compound & symmetry & functional & result \\
\hline
Al1 Cl1 H1 & I4/mmm & hybrid DFT (HSE06) & calculated bandgap energy 3.2 eV \\
Ag4 Au3 Pd1 Sc4 & Imm2 & SevenNet-l3i5 (machine-learned potential) & Hill shear modulus 28.37 GPa; Young's modulus (Voigt–Reuss–Hill average) 77.93 GPa; frequency of the highest optical mode at Γ in the computed cell 208.9 cm-1; formation energy referenced to the I4mm phases of ScAuAg and ScPdAg 0.583 meV/atom; isotropic Poisson ratio (VRH) 0.373; longitudinal wave speed cL in a polycrystal 3.807 km s⁻¹ \\